First-principles data

formula	space group	method	result
Rh5Ge3	#55	r²SCAN	atomic volume 14.2 Å³/atom
Y6ZnS4	#63	r²SCAN	crystallographic density Dx 4.77 g/cm^3; energy above the convex hull of competing phases -8 meV/atom; cohesive energy Ec 5.21 eV per atom; density of states at the Fermi energy 0.56 per eV per atom